Formula, Symmetry, System, Method, Remark, Result
NaLaHfSnO6, R3, -, GGA-PBEsol, -, C44 58.43 GPa; maximum phonon frequency at Γ (simulation cell) 770.7 cm⁻¹; NaLaSn₂O₆–NaLaHf₂O₆ mixing energy (R3 endmembers as reference) -10.86 meV/atom; polycrystalline Poisson's ratio ν (Hill average) 0.305; polycrystalline longitudinal sound velocity 5.779 km/s; transverse sound velocity v_t of the polycrystalline aggregate 3.060 km/s
CuAg, "P6̄m2, No. 187", on the lattice of PdAg, r2SCAN meta-GGA, -, D(E) averaged from about 0.2 eV below to about 0.2 eV above E_F 0.306 states/eV per atom; avg. Fermi velocity v_F 11.88 10⁵ m/s; polarization-averaged intraband plasma energy 8.673 eV; intraband plasma energy for polarisation parallel to the basal plane 8.801 eV; c-axis unscreened plasma energy 8.411 eV; orientation-averaged ρλ product 8.128 10⁻¹⁶ Ω m²
GeSi₁₀C, "P3m1, No. 156", -0.75% biaxial strain in the (11-20) plane, r2SCAN meta-GGA, -, volume per atom 18.5 Å3/atom
Mg3MnFe2Pt6, Cmmm, -, r2SCAN+rVV10, not the ground state, enthalpy of formation -0.64 eV per atom